Calculated properties

Q: What does PBEsol give for Zr2Si in I4/mcm?
A: The lowest optical-branch frequency at the BZ center (negative for an imaginary mode) is 148.8 1/cm.

Task: estimate the HISS result for blue gold (AuIn$_2$).
Answer: lowest optical-branch frequency at the BZ center (negative for an imaginary mode) 115.1 1/cm

Task: estimate the PBEsol result for AuBaGeSr in No. 160.
Answer: lowest optical-branch frequency at the BZ center (negative for an imaginary mode) 64.26 1/cm, ab-plane electron-phonon resistivity at 300 K 98.41 μΩ·cm, phonon-limited electrical resistivity ρ$_c$ at 300 K 357.5 μΩ·cm, electron-phonon coupling strength λ 0.525 and electron mean free path λ (300 K) 2.733 nm

Task: estimate the r2SCAN result for Cd$_4$S$_6$SeZn$_3$ in No. 160 (P = 1 GPa).
Answer: lowest optical-branch frequency at the BZ center (negative for an imaginary mode) 23.49 1/cm

Task: estimate the PET-OMat-S (machine-learned potential) result for ordered MgSe$_{0.8}$Te$_{0.2}$ in No. 160.
Answer: lowest optical-branch frequency at the BZ center (negative for an imaginary mode) 29.28 1/cm

Task: estimate the PBEsol result for PtS in No. 84 (uniaxially strained by -1.5% along [110]).
Answer: lowest optical-branch frequency at the BZ center (negative for an imaginary mode) 70.33 1/cm

Task: estimate the HSE06 result for Mg$_3$Pd$_2$ in No. 164.
Answer: lowest optical-branch frequency at the BZ center (negative for an imaginary mode) 110.1 1/cm

Task: estimate the r2SCAN result for K$_2$O$_4$W in No. 227.
Answer: lowest optical-branch frequency at the BZ center (negative for an imaginary mode) 67.00 1/cm, lattice thermal conductivity at 300 K, averaged over x, y and z 1.567 W/m·K and average lattice thermal conductivity of the isotopically pure crystal at 300 K 1.571 W/m·K

Q: What does PBEsol give for In4Pd4BiSb3 in P-43m?
A: The lowest optical-branch frequency at the BZ center (negative for an imaginary mode) is 60.31 1/cm.

Task: estimate the r2SCAN result for Ge$_3$S$_3$Se$_2$Sn$_2$ in No. 160 (P = 2 GPa).
Answer: lowest optical-branch frequency at the BZ center (negative for an imaginary mode) 40.85 1/cm

Task: estimate the rVV10 result for RuSe$_2$ in No. 12 (+2.4% shear, axes [001] and [010]).
Answer: lowest optical-branch frequency at the BZ center (negative for an imaginary mode) 96.98 1/cm

Task: estimate the PBEsol result for Cl$_6$CuNa$_2$Sn in No. 146.
Answer: lowest optical-branch frequency at the BZ center (negative for an imaginary mode) 72.86 1/cm

Q: What does PBEsol give for AgIn$_5$ in No. 123?
A: The lowest optical-branch frequency at the BZ center (negative for an imaginary mode) is 14.66 1/cm.

Task: estimate the MACE-MPA-0 (machine-learned potential) result for BaS$_3$Ti in No. 167.
Answer: lowest optical-branch frequency at the BZ center (negative for an imaginary mode) -154.9 1/cm

Task: estimate the PBEsol result for Ba$_2$PtSe in No. 123.
Answer: lowest optical-branch frequency at the BZ center (negative for an imaginary mode) 37.62 1/cm

Task: estimate the PBEsol result for Rh$_4$TiZn$_3$ in No. 123 (at the lattice parameters of Al$_3$TiRh$_4$).
Answer: lowest optical-branch frequency at the BZ center (negative for an imaginary mode) 94.17 1/cm

Task: estimate the r2SCAN result for KScO2 in R3m.
Answer: lowest optical-branch frequency at the BZ center (negative for an imaginary mode) 114.2 1/cm, lattice thermal conductivity at 300 K, averaged over x, y and z 10.58 W/m·K, lattice thermal conductivity κ$_⊥$ (normal to c) at 300 K 12.58 W/m·K, lattice thermal conductivity κ$_L$ along c at 300 K 6.577 W/m·K and average lattice thermal conductivity of the isotopically pure crystal at 300 K 10.66 W/m·K

Task: estimate the PBEsol result for CdPbSe$_2$ in No. 26.
Answer: lowest optical-branch frequency at the BZ center (negative for an imaginary mode) 13.23 1/cm, ⟨ε$_∞$⟩ 8.271 and n$_{avg}$ (long-wavelength limit, mean over directions) 2.876

Task: estimate the PBEsol result for CdMgSTe in No. 156 (uniaxially strained by -0.5% along [0001]).
Answer: lowest optical-branch frequency at the BZ center (negative for an imaginary mode) 37.58 1/cm

Task: estimate the PBEsol result for AlCo$_2$NiPt$_2$ in No. 99.
Answer: lowest optical-branch frequency at the BZ center (negative for an imaginary mode) 81.45 1/cm

Task: estimate the HSE06 result for FeTa$_5$ in No. 65.
Answer: lowest optical-branch frequency at the BZ center (negative for an imaginary mode) 108.8 1/cm

Task: estimate the r2SCAN result for BiI$_6$In$_2$Rb in No. 146.
Answer: lowest optical-branch frequency at the BZ center (negative for an imaginary mode) 22.26 1/cm

Q: What does r2SCAN give for Sc2CH2 in P-3m1 (+1% biaxial strain in the (0001) plane)?
A: The lowest optical-branch frequency at the BZ center (negative for an imaginary mode) is 210.9 1/cm.

Task: estimate the r2SCAN result for AgPdY$_2$ in No. 123 (-1% equibiaxial strain in (110)).
Answer: lowest optical-branch frequency at the BZ center (negative for an imaginary mode) 79.71 1/cm